First-principles data

At the rev-vdW-DF2//r²SCAN+rVV10 level, the reaction Ru(EtCp)2 → C14H17Ru* + H* (by C-H scission, with the H going to the surface's N; Ru(EtCp)2 = bis(ethylcyclopentadienyl)ruthenium) on bare c-TaN(100) (distorted) (1.54 nm² of surface per supercell) (remark: r2SCAN+rVV10 missed its lab check on barriers; a structure isn't fully relaxed; its electronic state is in doubt; the ideal slab's distortion is peculiar to this cell) shows a reaction barrier from the adsorbed state of 1.36 eV and an apparent activation energy relative to the separated reactants of 0.46 eV.

At the rev-vdW-DF2//r²SCAN+rVV10 level, the reaction O-H* + Cu(dmap)2 → O-Cu(dmap)* + Hdmap (Cu(dmap)2 = bis(1-dimethylamino-2-propoxo)copper) at a full inhibitor layer of (dimethylamino)trimethylsilane (bound by SiMe3(NMe2) + H* → SiC3H9* + C2H7N; 2.8 per nm²) on a-SiO2 with a surface OH coverage of 4.1 per nm² (1.45 nm² of surface per supercell) (remark: not checked against measurements; crowded by its periodic images; one patch of a glass that a learned potential made; the slab has a lower form) shows a reaction barrier from the adsorbed state of 1.96 eV.

According to rev-vdW-DF2//r²SCAN+rVV10, the reaction Hf(NEtMe)4 → Hf(NEtMe)3* + NEtMe* (Hf(NEtMe)4 = tetrakis(ethylmethylamido)hafnium) on bare NiAl(110) slab (0.92 nm² of surface per supercell) (remark: r2SCAN+rVV10 missed its lab check on barriers; crowded by its periodic images) has a reaction barrier from the adsorbed state of 0.58 eV and an apparent activation energy relative to the separated reactants of -1.39 eV.

At the RPBE//r²SCAN+rVV10 level, the reaction 2 CH3SO3* → C2H6SO3* + SO3* at a full inhibitor layer of methanesulfonic acid (bound by MeSO3H → CH3SO3* + ½ H2; 5.6 per nm²) on bare TiN(100) (1.78 nm² cell) (remark: r2SCAN+rVV10 missed its lab check on layers' densities and losses) shows a barrier height of 2.80 eV.

At the RPBE//r²SCAN+rVV10 level, the reaction C5H7O2* + H2 → Hacac + H* at a full inhibitor layer of acetylacetone (enol) (bound by Hacac → C5H7O2* + ½ H2; 2.4 per nm²) on bare Pt(111) (1.67 nm² cell) (remark: r2SCAN+rVV10 missed its lab check on layers' densities and losses; the saddle may be that of another motion) shows a reaction barrier from the adsorbed state of 0.57 eV, an apparent activation energy relative to the separated reactants of 0.58 eV and a largest barrier from any local minimum along the path of 0.88 eV.

At the r²SCAN+rVV10 level, the reaction O-H* + HfCpCl3 → O-Hf(C5H5)Cl2* + HCl (HfCpCl3 = trichloro(cyclopentadienyl)hafnium) on disordered RuO2 layer on Ru(0001), with 3.8 OH per nm² (a model of ruthenium's native oxide) (1.57 nm² cell) (remark: this method missed its lab check on barriers; a higher saddle may lie on the way; a structure isn't fully relaxed; includes a change of the surface's moments; one patch of a glass that a learned potential made; other bonds change too) shows a reaction barrier from the adsorbed state of 1.76 eV.

At the optB88-vdW//r²SCAN+rVV10 level, the reaction [C5H7O2]* + Mo(C6H6)2 → [C5H7O2]Mo(C6H6)* + C6H6 at a full inhibitor layer of acetylacetone (enol) (bound by Hacac + NH2* → C5H7O2* + NH3; 3.4 per nm²), less one molecule per cell, on a-Si3N4 surface bearing 4.3 NH2 groups and 4.3 NH groups per nm² (1.16 nm² of surface per supercell) (remark: not checked against measurements; from a constrained structure, not a true saddle; its edge-sharing tetrahedra may be unusually reactive; one patch of a glass that a learned potential made; the slab has a lower form) shows a reaction barrier from the adsorbed state of 1.21 eV.

At the HSE06-D3(BJ)//r²SCAN+rVV10 level, the reaction O-H* + LaCp3 → O-La(C5H5)2* + CpH (LaCp3 = tris(cyclopentadienyl)lanthanum) on a-HfO2 with a surface OH coverage of 6.7 per nm² (1.19 nm² of surface per supercell) (remark: r2SCAN+rVV10 missed its lab check on barriers; one patch of a glass that a learned potential made) shows a reaction barrier from the adsorbed state of 0.51 eV and an apparent activation energy relative to the separated reactants of -1.34 eV.

At the rev-vdW-DF2//r²SCAN+rVV10 level, the reaction Ge-H* + MoCl5 → Ge-Cl* + MoHCl4 on Ge(100)-(2×1):H with one H per dimer atom (1.28 nm² of surface per supercell) (remark: r2SCAN+rVV10 missed its lab check on barriers; a lower path may exist; an electron probably moves on adsorption) shows a reaction barrier from the adsorbed state of 0.62 eV.

According to r²SCAN+rVV10, the reaction HfCl4 → HfCl4* (between the inhibitors) at a full inhibitor layer of ethanol (bound by EtOH → C2H5O* + ½ H2; 5.7 per nm²) on bare Ru(0001) surface (1.57 nm² of surface per supercell) (remark: not checked against measurements; the inhibitors move aside, over an unknown barrier; the top may be a constrained point on the way into the layer) has a reaction barrier from the adsorbed state of 0.20 eV.

According to r²SCAN+rVV10, the reaction Ru(cymene)(chd·H)* + H2 → Ru(chd·H)(H2)* + cymene (with the co-reactant's H-H bond parted) on amorphous TiO2 with 4.1 OH per nm², carrying the product of O-H* + Ru(cymene)(chd) → O-Ru(cymene)(chd·H)* (1.46 nm² cell) (remark: not checked against measurements; a lower path may exist; an approximate top, which may be no true saddle; one patch of a glass that a learned potential made) has a reaction barrier from the adsorbed state of 1.68 eV and an apparent activation energy relative to the separated reactants of 1.59 eV.

At the rev-vdW-DF2//r²SCAN+rVV10 level, the reaction Ru(C6H6)(chd·H)* + H2 → RuH(C6H6)* + chd·H2 on amorphous Al2O3 at 7.2 OH·nm⁻² bearing the O-Ru(C6H6)(chd·H)* species left when Ru(C6H6)(chd) reacts with O-H* and the H goes onto the chd ring (1.11 nm² of surface per supercell) (remark: not checked against measurements; a higher saddle may lie on the way; a lower path may exist; one patch of a glass that a learned potential made; the slab has a lower form) shows a reaction barrier from the adsorbed state of 0.74 eV and an apparent activation energy relative to the separated reactants of 0.63 eV.

According to r²SCAN+rVV10, the reaction RuCp2 → Ru(C5H5)* + C5H5* (RuCp2 = bis(cyclopentadienyl)ruthenium) on bare TiC(100) (1.21 nm² cell) (remark: this method missed its lab check on barriers; a lower path may exist; a structure isn't fully relaxed; the path was followed in a higher electronic state) has a reaction barrier from the adsorbed state of 2.18 eV and an apparent activation energy relative to the separated reactants of 1.49 eV.

According to RPBE//r²SCAN+rVV10, the reaction Mo(NtBu)2(NMe2)2 → Mo(NtBu)2(NMe2)* + NMe2* (Mo(NtBu)2(NMe2)2 = bis(tert-butylimido)bis(dimethylamido)molybdenum) on bare Co(0001) surface (1.47 nm² of surface per supercell) (remark: r2SCAN+rVV10 missed its lab check on barriers; from a constrained structure, not a true saddle) has a reaction barrier from the adsorbed state of 0.35 eV and an apparent activation energy relative to the separated reactants of 1.57 eV.

According to ωB97M-V//r²SCAN+rVV10, the reaction Mo(CO)6 → Mo(CO)5* + CO on ZnO(0001) (wurtzite, hydroxylated, bridging OH 5.6/nm²) (1.08 nm² of surface per supercell) (remark: r2SCAN+rVV10 missed its lab check on barriers; the polar slab has an unscreened field) has a reaction barrier from the adsorbed state of 1.04 eV and an apparent activation energy relative to the separated reactants of 0.45 eV.

According to rev-vdW-DF2//r²SCAN+rVV10, the reaction CH3S* + H2 → MeSH + H* at a full inhibitor layer of methanethiol (bound by MeSH → CH3S* + ½ H2; 8.1 per nm²) on bare W(110) surface (1.48 nm² of surface per supercell) (remark: r2SCAN+rVV10 missed its lab check on layers' densities and losses; a higher saddle may lie on the way) has a reaction barrier from the adsorbed state of 1.33 eV and an apparent activation energy relative to the separated reactants of 1.27 eV.

At the HSE06-D3(BJ)//r²SCAN+rVV10 level, the reaction Mo(NtBu)2(NMe2)* + H2 → MoH(NtBu)(NHtBu)(NMe2)* on amorphous Ta2O5 substrate (OH density 4.7/nm²) after the Mo(NtBu)2(NMe2)2 precursor chemisorbs on O-H* and loses one amido ligand as dimethylamine to leave O-Mo(NtBu)2(NMe2)* (1.27 nm² of surface per supercell) (remark: not checked against measurements; one patch of a glass that a learned potential made; the reference surface relaxed to a lower form; the slab has a lower form) shows a reaction barrier from the adsorbed state of 1.48 eV, an apparent activation energy relative to the separated reactants of 1.40 eV and an E(adsorbed products) − E(separated reactants) of -0.19 eV.

At the HSE06-D3(BJ)//r²SCAN+rVV10 level, the reaction RuCp2 → C10H9Ru* + H* (by C-H scission, and then H2O leaves to the gas, taking the surface's OH with it; RuCp2 = bis(cyclopentadienyl)ruthenium) on a-MoO3 surface (4.1 OH nm⁻²) representing the native oxide of molybdenum (1.46 nm² of surface per supercell) (remark: r2SCAN+rVV10 missed its lab check on barriers; a lower path may exist; a spin crossing wasn't calculated; a structure isn't fully relaxed; an electron probably moves on adsorption; from a constrained structure, not a true saddle; its electronic state is in doubt; one patch of a glass that a learned potential made; the adsorbed molecule is an ion; the path was followed in a higher electronic state) shows a reaction barrier from the adsorbed state of 1.86 eV.

At the rev-vdW-DF2//r²SCAN+rVV10 level, the reaction C2F3O2* + H2O → CF3COOH + OH* at a full inhibitor layer of CF3COOH (bound by CF3COOH → C2O2F3* + ½ H2; 6.1 per nm²) on bare Cu(111) surface (1.48 nm² of surface per supercell) (remark: r2SCAN+rVV10 missed its lab check on layers' densities and losses; includes a rearrangement of the surface) shows a reaction barrier from the adsorbed state of 0.70 eV.

According to optB88-vdW//r²SCAN+rVV10, the reaction N-H* + HfCp(NMe2)3 → N-Hf(C5H5)(NMe2)2* + HNMe2 (HfCp(NMe2)3 = (cyclopentadienyl)tris(dimethylamido)hafnium) on Si(100)(2×1) saturated with one NH2/H pair per dimer (all NH2 on one side of the row) (1.18 nm² of surface per supercell) (remark: r2SCAN+rVV10 missed its lab check on barriers) has a reaction barrier from the adsorbed state of 0.58 eV and an apparent activation energy relative to the separated reactants of -0.34 eV.

At the ωB97M-V//r²SCAN+rVV10 level, the reaction Ru(dmbd)(CO)3 → Ru(dmbd)(CO)2* + CO (Ru(dmbd)(CO)3 = tricarbonyl(2,3-dimethylbutadiene)ruthenium) on Si0.5Ge0.5(100)-(2×1), with one H on each dimer atom (1.22 nm² cell) (remark: r2SCAN+rVV10 missed its lab check on barriers; one random arrangement of the alloy) shows a reaction barrier from the adsorbed state of 1.68 eV and an apparent activation energy relative to the separated reactants of 0.99 eV.

According to HSE06-D3(BJ)//r²SCAN+rVV10, the reaction O-H* + RuO4 → O-RuO3(OH)* on GaN(0001), with OH on three in four of the top Ga atoms and H2O on the rest (1.05 nm² cell) (remark: r2SCAN+rVV10 missed its lab check on barriers; a higher saddle may lie on the way; a lower path may exist; its electronic state is in doubt; other bonds change too; the polar slab has an unscreened field; the slab has a lower form) has a reaction barrier from the adsorbed state of 1.11 eV and an apparent activation energy relative to the separated reactants of 0.67 eV.

At the optB88-vdW//r²SCAN+rVV10 level, the reaction Ru(C5H5)Et(CO)* + H2 → RuHEt(CO)* + CpH on AlN(0001), with NH2 on three in four of the top Al atoms and NH3 on the rest, carrying the product of RuCpEt(CO)2 → Ru(C5H5)Et(CO)* + CO (1.00 nm² of surface per supercell) (remark: not checked against measurements; the polar slab has an unscreened field; the precursor's own reaction is doubtful) shows a reaction barrier from the adsorbed state of 0.81 eV, an apparent activation energy relative to the separated reactants of 0.68 eV and an overall reaction energy, separated reactants to separated products of 1.30 eV.

According to RPBE//r²SCAN+rVV10, the reaction C4H11OSi* → CH3* + C3H8OSi* at a full inhibitor layer of methoxytrimethylsilane (bound by SiMe3(OMe) → SiC4H11O* + ½ H2; 2.6 per nm²) on bare Mo(110) surface (1.54 nm² of surface per supercell) (remark: r2SCAN+rVV10 missed its lab check on layers' densities and losses; a higher saddle may lie on the way; other bonds change too) has a barrier height of 1.27 eV.